First-principles data

Calculations on Al2 Bi1 La1 O6 (space group R32, rhombohedral) (+0.75% (0001) biaxial strain) with DFT (PBE) yield a m_e* of 0.33 mₑ.

Calculations on Co2 Ir2 Ru1 (space group I4/mmm, tetragonal) with DFT (PBEsol) yield a N(E) within ~0.2 eV of E_F of 1.110 states/eV per atom, a spin polarization near E_F of -17.76 % and a maximum site-projected spin moment of 1.524 μB.